Simulation summary

We ran r2SCAN on r2SCAN+rVV10 geometries on a vacuum-separated ZrO2 (101) slab containing 12 cation layers and constructed from the monoclinic structure (space group P21/c) (clean surface) (remark: not checked against measurements) and found that its surface energy per unit area (mean of both faces) is 1.70 J m⁻², its relative energy ΔE referenced to monoclinic P21/c bulk is 367.5 meV per cation and its absolute vacuum-level difference between the two surfaces is 0.01 eV.

When an isolated slab with 8 metal-atom layers built from bulk antipolar Pbca Hf0.5Zr0.5O2 in the (201) orientation (pristine surface, alternating planes of hafnium and zirconium, indexed using lattice parameters 10.0, 5.2 and 5.1 Å) is calculated with LDA on r2SCAN+rVV10 geometries (remark: not checked against measurements), the surface energy per unit area (mean of both faces) is 1.77 J m⁻², the relative energy ΔE referenced to monoclinic P21/c bulk is 542.4 meV per cation, the ΔE_bulk of the parent phase relative to the m-phase (P21/c) is 26.8 meV per cation and the absolute vacuum-level difference between the two surfaces is 0.01 eV.

We ran PBEsol on r2SCAN+rVV10 geometries on a vacuum-separated HfO2 (100) slab containing 6 cation layers and constructed from the monoclinic structure (space group P21/c) (2x1 slab supercell without adsorbates) (remark: not checked against measurements) and found that its surface energy per unit area (mean of both faces) is 1.81 J m⁻², its relative energy ΔE referenced to monoclinic P21/c bulk is 513.6 meV per cation and its absolute vacuum-level difference between the two surfaces is 0.00 eV.